elementary step SiFN(CH3)2* → N(CH3)2* + SiF* over Si/Ti-terminated C54-TiSi2(131) with lattice axes ordered a < b < c | RPBE//rev-vdW-DF2 (remark: not checked against measurements) | energy of reaction with all species adsorbed separately 0.16 eV
an antiparallel bilayer of GaSe-type AlS on PtS2 with its upper layer shifted 5/6 of the cell's long diagonal from AbC CbbC stacking, sites lettered from the bottom, anions in capitals, strained to a common lattice, AbC AccA is at 1/3 | r2SCAN+rVV10 (remark: not checked against measurements) | energy relative to AbC AccA stacking 45.44 meV per unit cell | vertical distance between the nearest atomic planes of adjacent layers 3.492 Å | electrostatic potential step Δφ across the slab (vacuum above minus below) 98.6 mV
hexagonal La2O3 (space group P-3m1), F on O's site next to Ge on La's site, charge +1, spin 1/2, on the O site with 6 La at a mean 2.73 Å, about Cs symmetry, nucleus: La with 7 O at 2.34 to 2.70 Å, 3.48 Å from the atom with the most spin | r2SCAN on HSE06 geometries (remark: this charge is never the stable one) | net spin within the atom's Voronoi cell 0.005 electrons
a-In-Ga-O (cation ratio In:Ga = 3:1), Ga atom (bonded to 5 O; 3.73 Å from the defect) at an O vacancy holding two H (charge 0; as two H on metals; the missing O was bonded to 3 In and 1 Ga; nearest metals Ga at 2.1 Å, In at 2.2 Å, In at 2.2 Å, In at 2.3 Å and In at 3.6 Å) | LAK on r2SCAN geometries (remark: such values missed their lab check; a learned potential made the glass) | NQCC C_Q for Ga-71 -13.4 MHz
NF3 adsorbed on GaN(0001), with NH2 on three in four of the top Ga atoms and NH3 on the rest, coverage 0.95 per nm², intact | r2SCAN+rVV10 (remark: the slab has an unscreened polarization field) | substrate deformation energy E_def,sub 0.00 eV | adsorbate contribution to the deformation energy 0.00 eV | adsorbate-surface interaction energy E_int at the adsorbed geometry -0.20 eV | change in nonlocal dispersion energy on adsorption -0.13 eV | ΔE_ZPE on adsorption 0.01 eV | highest adsorbate harmonic frequency 1038 cm-1
bare wurtzite ZnO(10-10), ordered monolayer of the phosphonic acid C12H24F3O3P (R-PO(OH)2 → RPO3H* + H*, R = 12,12,12-trifluorododecyl, H* on a surface anion), 2.98 molecules per nm², 1 per cell | rev-vdW-DF2 (remark: this kind of calculation missed its lab check) | monolayer height, measured from the uncoated surface's highest atom to the molecules' highest atom with H omitted 13.1 Å
elementary step CHCHCCH(O)CH2CH2CC* + * → CCHCCH(O)CH2CH2CC* + H* on Ir(100) | rev-vdW-DF2 (remark: not checked against measurements) | energy of reaction with all species adsorbed separately 0.32 eV
a-Nb2O5, reaction Nb-O + HCl → Nb-Cl + H-O of one molecule with one Nb-O bond, one bond chosen as representative, 1.9 Å long, coordination 6 O at the attacked Nb and 3 Nb at the leaving O, angles to the bond at that O 106° and 131° | PBE0-D3(BJ) on r2SCAN+rVV10 geometries (remark: a learned potential made the glass) | calculated E_g(Γ) before the molecule arrives 4.87 eV
chlorinated rutile TiO2(110), with 2.6 terminal Cl and 2.6 bridging Cl per nm², C atom (bonded to 3 H and O) of intact adsorbed MeOH, coverage 0.87 per nm² | r2SCAN ΔSCF on r2SCAN+rVV10 geometries (remark: its lab check passed, but had no case like this) | C 1s BE (vs. E_vac of the adsorbate-free surface, one-point calibration to experiment) 292.61 eV
Cu (copper) (space group Fm-3m, no. 225), Co_Cu-B_i pair, supercell size: 108 sites | DFT (r2SCAN) (remark: not checked against measurements; the lone B has another site of nearly the same energy; the functionals find different magnetic states; a lower filling of the d orbitals may be missing) | E_b of the most stable configuration found (E_b > 0 for attraction) 0.388 eV
bare Al(111), ordered monolayer of the thiol C7H8S (R-SH → RS* + ½ H2, R = benzyl), 4.15 molecules per nm², 2 per cell | rev-vdW-DF2 (remark: not checked against measurements; a thicker slab binds a little more weakly) | reaction energy per molecule relative to the uncoated surface and gas-phase molecules (negative = favorable) -1.56 eV | SAM formation energy per area vs the unfunctionalized surface and gas-phase precursor (favorable when negative) -6.5 eV/nm²
amorphous In-Zn oxide (In:Zn = 5:1), O atom (of a hydroxyl; neighbours In at 2.18 Å (which has 6 O), In at 2.29 Å (6 O), In at 2.56 Å (6 O); H at 0.975 Å; 0.97 Å from the defect) at interstitial H (charge +1; as a hydroxyl; nearest metals Zn at 2.5 Å, In at 2.6 Å, In at 2.7 Å, In at 2.9 Å and In at 3.1 Å) | r2SCAN with half a core hole (remark: such values missed their lab check; a learned potential made the glass) | E_onset(with defect) − E_onset(without defect) for the same atom's O K-edge absorption 1.86 eV | O K-edge XAS centroid shift vs. the same atom in the defect-free structure 1.41 eV